First-principles data

- C3KN3O4 in C2/m, no. 12: GW (G₀W₀@r2SCAN) calculated lowest direct bandgap 2.86 eV, quasiparticle weight at the valence band maximum 0.74, CBM quasiparticle weight Z 0.72
- LaNbRh2Sb2 in Pmn21, no. 31: hybrid DFT (HSE06) calculated lowest direct bandgap 1.19 eV, calculated electronic band gap Eg with SOC included 1.01 eV, calculated smallest direct gap including spin–orbit coupling (SOC) 1.19 eV